{"compound": "Cs₂NaVO₄", "space_group": "P2₁/m", "system": "(010) facet, film thickness 6.1 Å", "method": "HSE06 hybrid DFT", "calculated band gap [eV]": 4.69}
{"compound": "ScHf₂Zr₃N₆", "space_group": "C2/m", "system": "(010) facet, film thickness 4.8 Å", "method": "DFT (PBEsol)", "calculated band gap [eV]": 0.00}
{"compound": "CaSn₂Sb₂", "space_group": "P2₁/m", "method": "DFT (PBEsol)", "calculated band gap [eV]": 0.00}
{"compound": "SrCaSn", "space_group": "Pnma", "method": "HSE06 hybrid DFT", "calculated band gap [eV]": 0.68}
{"compound": "Mg4VO5", "space_group": "I4/m", "system": "(001) surface, 6.4 Å film", "method": "DFT (PBEsol)", "remark": "not the ground state", "calculated band gap [eV]": 0.00}
{"compound": "Cs₂SrMnBr₆", "space_group": "P-3m1", "system": "(10-10) facet, film thickness 6.7 Å", "method": "HSE06 hybrid DFT", "calculated band gap [eV]": 4.69}
{"compound": "Y₃Cu₄Zn₂", "space_group": "C2/m", "method": "HSEsol", "calculated band gap [eV]": 0.00}
{"compound": "B₄PAs₂Sb", "space_group": "Cm", "system": "(010) facet, film thickness 3.4 Å", "method": "DFT (PBEsol)", "calculated band gap [eV]": 1.03}
{"compound": "CsTiO₆I", "space_group": "P312", "system": "(11-20) facet, film thickness 7.8 Å", "method": "HSE06 hybrid DFT", "calculated band gap [eV]": 3.83}
{"compound": "double perovskite Ca₂MgWO₆", "system": "(010) facet, film thickness 8.3 Å", "method": "r2SCAN meta-GGA", "calculated band gap [eV]": 2.42}
{"compound": "Ba₂CuO₄", "space_group": "I4/mmm", "method": "PBEsol+DMFT", "calculated band gap [eV]": 0.00}
{"compound": "Sc₄TiN₄", "space_group": "I4/m", "method": "HSE06 hybrid DFT", "calculated band gap [eV]": 0.00}
{"compound": "MgIr4", "system": "(110) film, about 13 Å thick ({210} on the underlying cubic axes), with Cu for the outermost Ir", "method": "DFT (PBEsol)", "calculated band gap [eV]": 0.00}
{"compound": "Cd₃Zn₂S₂Te₃", "space_group": "Imm2", "system": "(100) facet, film thickness 6.4 Å", "method": "r²SCAN+rVV10", "calculated band gap [eV]": 1.31}
{"compound": "Cd4HgSeTe4", "space_group": "Imm2", "system": "(100) surface, 6.8 Å film", "method": "HSEsol", "calculated band gap [eV]": 1.98}
{"compound": "LiInSe₂", "space_group": "R-3m", "method": "mBEEF", "calculated band gap [eV]": 1.33, "expt.": "LiInSe2 (Pna21): band gap 2.86 eV"}